Calculations on the encounter complex of CuCl and HBr en route to the oxidative-addition product CuHBrCl in the gas phase (spin singlet) with ωB97X-D3(BJ) yield a Br-H distance (bond that the reaction breaks) of 1.43 Å, a Br-H Mayer bond order (bond that the reaction breaks) of 0.95, a Cu-Br distance (bond that the reaction forms) of 2.34 Å, a Cu-Br Mayer bond order (bond that the reaction forms) of 0.52, a Cu-H distance (bond that the reaction forms) of 2.88 Å and a Cu-H Mayer bond order (bond that the reaction forms) of 0.00.
With ωB97X-D3(BJ), we obtain for the transition state for gas-phase oxidative addition of HBr to W(CO)₅ to give WHBr(CO)₅ (elementary reaction 1 of 2 in the spin-singlet route) a Br-H distance (bond that the reaction breaks) of 1.67 Å, a Br-H Mayer bond order (bond that the reaction breaks) of 0.49, a W-Br distance (bond that the reaction forms) of 2.72 Å, a W-Br Mayer bond order (bond that the reaction forms) of 0.51, a W-H distance (bond that the reaction forms) of 1.86 Å and a W-H Mayer bond order (bond that the reaction forms) of 0.37.